{"formula": "Zr at the Σ9 (221)[1-10] symmetric tilt grain boundary in fcc Rh", "case": "one solute atom per 0.87 nm²", "xc": "DFT-r2SCAN", "remark": "not checked against measurements; the host has moments that may be an artifact", "free-surface segregation energy from a substitutional site in bulk Rh (negative if bound) (solute at its most stable site on either fracture surface) [eV]": -0.48}